Calculated properties

r2SCAN+rVV10 predicts that DySb [Fm-3m] (remark: metallic, and in good metals electrons carry most of the heat) has a κe at 300 K (Wiedemann–Franz, r2SCAN) of 33 W/m·K, a B/G of 1.59, a longitudinal speed of sound of 3.93 km s⁻¹, a shear sound velocity of 2.30 km s⁻¹, an average sound speed v_avg of 2.55 km s⁻¹, a θD of 246 K and a minimum lattice thermal conductivity of 0.50 W/m·K.

r²SCAN gives HfZrN [P3m1] (remark: metallic, and in good metals electrons carry most of the heat) an electronic thermal conductivity κe at 300 K estimated using the Wiedemann-Franz law of 13 W/m·K, a B/G of 1.97, a longitudinal speed of sound of 5.27 km s⁻¹, a shear sound velocity of 2.90 km s⁻¹, an average sound speed v_avg of 3.23 km s⁻¹, a θD of 383 K and a minimum lattice thermal conductivity of 0.97 W/m·K.

r²SCAN gives PtCu6Ag [P4/mmm, No. 123] (remark: metallic, and in good metals electrons carry most of the heat) an electronic thermal conductivity κe at 300 K estimated using the Wiedemann-Franz law of 240 W/m·K, a B/G of 2.72, a longitudinal speed of sound of 4.68 km s⁻¹, a shear sound velocity of 2.32 km s⁻¹, an average sound speed v_avg of 2.61 km s⁻¹, a θD of 333 K and a minimum lattice thermal conductivity of 0.95 W/m·K.

r²SCAN gives TaW7 [P4/mmm, No. 123] (remark: metallic, and in good metals electrons carry most of the heat) an electronic thermal conductivity κe at 300 K estimated using the Wiedemann-Franz law of 140 W/m·K, a B/G of 2.10, a longitudinal speed of sound of 5.14 km s⁻¹, a shear sound velocity of 2.78 km s⁻¹, an average sound speed v_avg of 3.10 km s⁻¹, a θD of 365 K and a minimum lattice thermal conductivity of 0.93 W/m·K.